Computed values

## fluorine-terminated silicon (100) in the 2×1 reconstruction (one F at each end of every dimer), one impact of a neutral 5 eV Cl atom, incident along the normal, aimed at a point 0.1 Å from the highest Si atom, on a line that passes 0.59 Å from F 1.5 Å above the top and 0.10 Å from Si at the top, slab at 0 K, at the moment of the greatest force on the projectile
RPBE on r²SCAN geometries results
remark: not checked against measurements; one trajectory, not a mean
P.E. w.r.t. the resting slab and a non-interacting projectile: 1.99 eV

## hydroxylated monoclinic HfO2 (001) facet with 7.6 μ-OH groups per nm², Cl atom (in Cl2Hf; bonded to Hf) of the adsorbed product of the step O-H* + O-HfCl3* → (O)2HfCl2* + HCl (earlier: HfCl4 binds at O-H and loses Cl as HCl), coverage 0.95 per nm²
PBEsol ΔSCF on r²SCAN+rVV10 geometries results
remark: not checked against measurements; the product may have lower forms
Cl 2p3/2 XPS chemical shift referenced to the Cl atom bonded to Hf in the free HfCl4 molecule: -2.43 eV

## α-cristobalite SiO2(101) with 4.9 single silanols per nm², C atom (in a molecule with no bond to the surface; bonded to 3 H and N; one of 8 alike) of intact adsorbed Mo(NMe2)4, coverage 0.61 per nm²
PBEsol ΔSCF on r²SCAN+rVV10 geometries results
remark: not checked against measurements
C 1s CLS relative to C bonded to 3 H and one N in free tetrakis(dimethylamido)molybdenum: 0.06 eV

## reaction RuO(PhEt)* → Ru(PhEt)* + O* on Ru(10-15), PhEt: ethylbenzene
harmonic transition-state theory on RPBE//rev-vdW-DF2 results
remark: an adsorbate's ring lies on the surface, and has nearly left its metal; the barrier may be too low, as DFT didn't follow the whole path
lg(k_rev/s⁻¹) at 300 °C, site-normalised, unit coverages: 4.5